MoSi2, step along [1-11] on the (110) surface, C11b structure, unreconstructed, one layer high, from the vicinal (4 3 -1) surface with terraces 13.7 Å wide, lowest-energy edge termination in PBEsol at midway chemical potentials, whose least coordinated atom is Si with 5 neighbours, stoichiometric
functional: r2SCAN+rVV10 on rescaled PBEsol geometries
remark: such dipoles came out smaller than the few measured ones
step-edge dipole p_step per unit cell along the step (positive if the work function drops): -0.221 D

OH-terminated α-cristobalite SiO2(101) bearing 4.9 single Si–OH groups per square nanometer, C atom (in C7H12HfN; bonded to H, 2 C and Hf; one of 5 alike) of the adsorbed product of the step O-Hf(C5H5)(NMe2)2* + H2 → O-HfH(C5H5)(NMe2)* + HNMe2 (earlier: HfCp(NMe2)3 binds at O-H and loses NMe2 as HNMe2), coverage 0.61 per nm²
functional: r2SCAN ΔSCF on r2SCAN+rVV10 geometries
remark: its lab check passed, but had no case like this; the product may have lower forms
C 1s core-level binding energy (CLBE, from the surface's pre-adsorption vacuum level, aligned to one measured peak): 290.30 eV

gaseous WEtF5⁺, doublet, cation of: ethylpentafluorotungsten
functional: ωB97X-D3(BJ)
lowest Hirshfeld spin population on a single F atom: 0.01
highest fluorine atomic spin population (Hirshfeld): 0.05

AlEt3 adsorbed on bare monoclinic HfO2(-111), coverage 0.76 per nm², intact
functional: r2SCAN+rVV10
substrate deformation energy E_def,sub: 0.55 eV
adsorbate contribution to the deformation energy: 0.96 eV
interaction energy of adsorbate and substrate frozen in their adsorbed geometries: -4.22 eV
nonlocal correlation contribution to the adsorption energy (dispersion): -0.70 eV